3C-silicon carbide, Mn_Si center, 3C polytype, charge +1, spin 1, about Td symmetry, nucleus: Si with 4 C at 1.88 to 1.89 Å, 5.35 Å from the atom with the most spin, mean of 12 alike by DD-PBE0 on HSE06 geometries (remark: may be spin-contaminated; the isotropic part lacks core polarization) => isotropic ²⁹Si hyperfine coupling a -0.35 MHz, axial ²⁹Si hyperfine coupling b (A∥ = a + 2b) -0.12 MHz
silicon-I, In_Si-Pt_Si complex, charge 0, spin 1/2, about Cs symmetry, nucleus: Si with 4 Si at 2.35 to 2.36 Å, 3.76 Å from the atom with the most spin, mean of 2 alike by PBEsol on HSE06 geometries (remark: the isotropic part lacks core polarization) => isotropic ²⁹Si hyperfine coupling a -18.1 MHz, axial ²⁹Si hyperfine coupling b (A∥ = a + 2b) -3.37 MHz